Calculated properties

[RPBE] Al at the Σ11 (332)[1-10] symmetric tilt grain boundary in fcc Cu, 0.83 solute atoms per nm² (remark: the same calculation in r2SCAN missed its lab check): ΔE_seg of the lowest-energy segregation site vs. the most stable bulk Cu site (negative = favourable) = -0.07 eV